Computed values

Task: estimate the SevenNet-0 (machine-learned potential) result for BaHgPb in P6₃/mmc.
Answer: formation enthalpy -0.54 eV atom⁻¹

Task: estimate the PET-OMat-S (machine-learned potential) result for LiCu₃ZrTe₄ in P-43m.
Answer: incompressibility 37 GPa